C (P6_3/mmc) (graphite-like structure, under pure shear stress on (10-10) along [-12-10]) was studied in r2SCAN+rVV10 (remark: past the first instability in r2SCAN+rVV10), where its gap between the layers (at 1.4% shear strain) equals 3.334 Å, its gap between the layers (at 3.5% shear strain) equals 3.334 Å, its gap between the layers (at 7% shear strain) equals 3.332 Å, its gap between the layers (at 10.5% shear strain) equals 3.329 Å, its gap between the layers (at 14% shear strain) equals 3.329 Å and its gap between the layers (at 17.5% shear strain) equals 3.312 Å.